With r2SCAN+D3(BJ), we obtain for WMoS2Te2 (R3m) an a of 3.349 Å, a cell parameter along the c axis of 39.93 Å, a density of 7.697 g/cc and a mean nearest-neighbour distance of 2.520 Å. With SOGGA, we obtain for Y2Co2CPb2 (#12) a theoretical energy band gap of 0.00 eV.